{"formula": "CuAuSn6Bi2", "sg": "C2", "xc": "AM05", "remark": "doubtful: it includes the strain energy of another functional's geometry", "formation energy [eV/atom]": -0.03}